Formula & Space group & System & Theory & Computed VBM–CBM gap [eV] \\
\hline
Si7Se4S10 & Ibam & - & HSE06 & 3.11 \\
HgSrTe$_{2}$ & Pnnm & - & HSE06 & 2.45 \\
Mg$_{2}$Li$_{2}$Sb$_{2}$H & P$\bar{4}$2m & spin-paired calculation & r²SCAN+rVV10 & 1.47 \\
AlInBeSiP$_{4}$ & I$\bar{4}$ & - & DD-r²SCANH with spin-orbit coupling & 2.12 \\